At the evGW@r2SCAN level, rhombohedral CsAg<sub>2</sub>YCl<sub>6</sub> (No. 148) shows a calculated E<sub>g</sub> (direct) of 6.531 eV. At the HISS+SOC level, monoclinic MgCd<sub>3</sub>S<sub>2</sub>Te<sub>2</sub> (No. 6) shows a calculated E<sub>g</sub> (direct) of 1.725 eV and a directionally averaged hole effective mass (harmonic mean) of 0.362 m₀. According to HSE12s, trigonal HfSeTe (No. 156) ((0001)-plane biaxial strain: +3%, cell clamped out of plane) has a calculated E<sub>g</sub> (direct) of 1.518 eV. According to vdW-DF, tetragonal Ba<sub>2</sub>AlNbO<sub>6</sub> (barium aluminum niobate) (No. 123) has a calculated E<sub>g</sub> (direct) of 0.927 eV. According to HISS, rhombohedral KClF<sub>6</sub> (No. 148) (uniaxially strained by +1.5% along [11-20]) has a calculated E<sub>g</sub> (direct) of 4.916 eV. According to evGW@r2SCAN, trigonal CsHgBiF<sub>6</sub> (No. 143) has a calculated E<sub>g</sub> (direct) of 6.380 eV. At the HSE06 level, tetragonal In<sub>2</sub>Al<sub>2</sub>SbAs<sub>3</sub> (No. 115) (uniaxially strained by -0.75% along [001]) shows a calculated E<sub>g</sub> (direct) of 1.063 eV, an E<sub>strain</sub> of 0.271 meV/atom and an applied uniaxial stress (σ > 0 for tension) of -0.428 GPa. At the r2SCAN level, orthorhombic LuAl<sub>2</sub>N<sub>3</sub> (No. 44) shows a calculated E<sub>g</sub> (direct) of 2.651 eV.